Simulation summary

| formula | space group | method | result |
|---|---|---|---|
| AgAlGeSeS3 | No. 1 | r2SCAN meta-GGA | static dielectric constant ε0 8.4 |
| Mg2Hg2S3Se | No. 160 | GGA-PBEsol | calculated minimum direct band gap 0.222 eV |
| Mg2Zn2SeTe3 | No. 115 | HSE06 hybrid DFT | lattice constant a 4.360 Å; c 12.48 Å; D_calc 4.485 g cm⁻³; average nearest-neighbor distance ⟨dNN⟩ 2.656 Å |
| MnFe2In3 | Cmmm | MACE-MPA-0 (machine-learned potential) | G_Hill 38.88 GPa; aggregate Young's modulus Y (VRH) 100.4 GPa; highest Γ-point phonon frequency of the simulation cell 198.8 cm^-1; isotropic Poisson ratio (VRH) 0.291; longitudinal sound velocity vl (polycrystalline) 3.977 km/s; isotropic aggregate VS 2.158 km/s |
| InSbGeS4 | No. 160 | HSE06 hybrid DFT | calculated band gap Eg 1.22 eV |
| ZrNi4Ag | F-43m | r2SCAN meta-GGA | lattice constant a 6.777 Å; D_calc 9.257 g cm⁻³; average nearest-neighbor distance ⟨dNN⟩ 2.526 Å; smallest first-neighbour distance of nickel 2.384 Å; longest Ni–X distance (X = first-shell neighbor) 2.408 Å |
| NbNi2 | Immm | SOGGA | N(E) within ~0.2 eV of EF 0.724 states/eV per atom; Fermi-surface average of vF 3.925 10⁵ m/s |
| Zr2Ta3Nb3O12 | P1 | MS1 | E_f -2.73 eV per atom |